{"compound": "Zn7S5SeTe", "space_group": "R3m", "method": "OFR2", "density of states within about 0.4 eV of the Fermi level [states/eV per atom]": 0.136}
{"compound": "ZrMo3Se2Te6", "space_group": "P3m1", "method": "vdW-DF2", "density of states within about 0.4 eV of the Fermi level [states/eV per atom]": 0.300}
{"compound": "PbSi4C", "space_group": "P3m1", "method": "HSE", "density of states within about 0.4 eV of the Fermi level [states/eV per atom]": 0.132}
{"compound": "MnIr3", "space_group": "Cmcm", "method": "GGA-PBEsol", "density of states within about 0.4 eV of the Fermi level [states/eV per atom]": 0.955, "largest spin moment on one atom [μB]": 2.002}
{"compound": "Hf6ZnAl5", "space_group": "Cmmm", "method": "r²SCAN", "density of states within about 0.4 eV of the Fermi level [states/eV per atom]": 0.683}
{"compound": "SrFeN2", "space_group": "Cmce", "method": "DFT-LDA", "density of states within about 0.4 eV of the Fermi level [states/eV per atom]": 0.634}
{"compound": "KBaMo6Te6", "space_group": "P-6", "method": "optB88-vdW", "density of states within about 0.4 eV of the Fermi level [states/eV per atom]": 0.325}
{"compound": "Nb2MoO8", "space_group": "C2/m", "system": "in the unit cell of V2MoO8", "method": "GGA-PBEsol", "density of states within about 0.4 eV of the Fermi level [states/eV per atom]": 0.119}
{"compound": "Nb10Pb7", "space_group": "P-31m", "method": "TM", "density of states within about 0.4 eV of the Fermi level [states/eV per atom]": 0.641}
{"compound": "Fe3Zn", "space_group": "R-3m", "system": "spins ferromagnetic", "method": "r²SCAN", "density of states within about 0.4 eV of the Fermi level [states/eV per atom]": 0.738, "spin polarisation near the Fermi level [%]": -61.98, "largest spin moment on one atom [μB]": 2.882}
{"compound": "Lu4Ge3", "space_group": "I-43d", "system": "at 1.5 GPa", "method": "GGA-PBEsol", "remark": "doubtful: the average over energy may be far from the value at the Fermi level itself, and can even change the other way", "density of states within about 0.4 eV of the Fermi level [states/eV per atom]": 0.357}
{"compound": "LuCu2O4", "space_group": "I41/a", "system": "uniaxially strained by -1% along [001]", "method": "r²SCAN", "density of states within about 0.4 eV of the Fermi level [states/eV per atom]": 0.243, "spin polarisation near the Fermi level [%]": 88.77, "largest spin moment on one atom [μB]": 0.322, "energy relative to the unstrained cell [meV/atom]": 1.220, "uniaxial stress, positive in tension [GPa]": -3.437}
{"compound": "Ba3Sr3Pb2SbGe3", "space_group": "C2", "system": "-1% biaxial strain in the (010) plane", "method": "WC", "density of states within about 0.4 eV of the Fermi level [states/eV per atom]": 0.508}
{"compound": "Y2Pt", "space_group": "Pnma", "system": "-2% biaxial strain in the (100) plane", "method": "GGA-PBEsol", "density of states within about 0.4 eV of the Fermi level [states/eV per atom]": 0.931, "energy relative to the unstrained cell [meV/atom]": 7.653, "mean in-plane stress, positive in tension [GPa]": -2.405}
{"compound": "FePt3Pd12", "space_group": "P4/mmm", "system": "at 10 GPa", "method": "SOGGA11", "density of states within about 0.4 eV of the Fermi level [states/eV per atom]": 1.366, "spin polarisation near the Fermi level [%]": -6.46, "largest spin moment on one atom [μB]": 3.193}
{"compound": "TaW2SnS8", "space_group": "P3m1", "method": "DFT-LDA", "density of states within about 0.4 eV of the Fermi level [states/eV per atom]": 0.225}
{"compound": "ordered InP0.5As0.5", "space_group": "P-3m1", "method": "HSE12s", "density of states within about 0.4 eV of the Fermi level [states/eV per atom]": 0.263}
{"compound": "InB7P6As2", "space_group": "P3m1", "system": "ε_biax = +0.8% in the (0001) plane", "method": "rev-vdW-DF2", "density of states within about 0.4 eV of the Fermi level [states/eV per atom]": 0.121, "energy relative to the unstrained cell [meV/atom]": 1.788, "mean in-plane stress, positive in tension [GPa]": 2.690}
{"compound": "MoGeO4", "space_group": "P-421m", "method": "GGA-PBEsol", "density of states within about 0.4 eV of the Fermi level [states/eV per atom]": 0.379, "spin polarisation near the Fermi level [%]": 11.44, "largest spin moment on one atom [μB]": 1.139}
{"compound": "Ca2CoCuN2", "space_group": "Pmmm", "method": "DFT-LDA", "density of states within about 0.4 eV of the Fermi level [states/eV per atom]": 0.556, "largest spin moment on one atom [μB]": 0.723}
{"compound": "GeSi4C", "space_group": "P3m1", "method": "BEEF-vdW", "density of states within about 0.4 eV of the Fermi level [states/eV per atom]": 0.211}
{"compound": "Cu3AgPb2S4Se2", "space_group": "P1", "system": "in the unit cell of Cu3AgSn2S4Se2", "method": "DFT-LDA", "density of states within about 0.4 eV of the Fermi level [states/eV per atom]": 0.558}
{"compound": "Ti4ZrSe10", "space_group": "P-3m1", "system": "+0.75% shear strain between [1-100] and [11-20]", "method": "DFT-LDA", "density of states within about 0.4 eV of the Fermi level [states/eV per atom]": 0.397}
{"compound": "Fe2Si", "space_group": "P-3m1", "system": "ferromagnetic (11-20) sheets with alternating magnetization", "method": "DFT-LDA", "density of states within about 0.4 eV of the Fermi level [states/eV per atom]": 0.964}